First-principles data

Formula & Space group & Case & Method & Remark & Result & observed \\
\hline
HfSi2 & C2/c & - & LAK & - & N(E) within ~0.4 eV of E_F 0.237 states/eV per atom & - \\
cubic aluminium arsenide & - & nickel substituting for aluminum, sublattice concentration 1/16 & r2SCANh & - & computed widest DOS gap near the Fermi level E_F 0.944 eV; computed occupied-unoccupied gap 0.742 eV; net spin magnetic moment per cell 3 μ_B; max. atomic spin moment m_s 1.423 μ_B & undoped AlAs (F-43m): band gap = 2.16 eV (298 K) \\
Cd6SSeTe4 & P3m1 & neutral cadmium monovacancy (site 6 of 6), 36 atoms per supercell & N12 & doubtful: the moment doesn't fit the electron count, so bands are partly filled on this k-mesh & computed widest DOS gap near the Fermi level E_F 0.665 eV; computed occupied-unoccupied gap 0.000 eV & - \\
D019 Ti3In & P63/mmc & (10-10) surface plane, film thickness 15.2 Å & r2SCAN meta-GGA & - & mean nearest-neighbour distance 2.900 Å; slab thickness between the outermost nuclei 13.74 Å; smallest interatomic separation 2.835 Å & - \\